Calculated properties

Calculations on diffusion of the interstitial O along the coherent interface of C54 TiSi2(001) with O-terminated α-quartz SiO2(0001) (1:1 surface cell match, 0.1° rotation, SiO$_2$ strained by -2.9% and -3.4%, a < b < c setting) with DFT-PBEsol (remark: the same calculation in r2SCAN missed its lab check; an idealized interface) yield a segregation energy relative to the same defect in bulk TiSi$_2$ (negative = favourable) of -2.67 eV.
With DFT (r2SCAN), we obtain for diffusion of the pair of substitutional Sb and a vacancy on Si sites along the (101) twin boundary in C54 TiSi2 (axes ordered a < b < c) (remark: not checked against measurements) a segregation energy relative to the same defect in bulk TiSi$_2$ (negative = favourable) of -1.17 eV.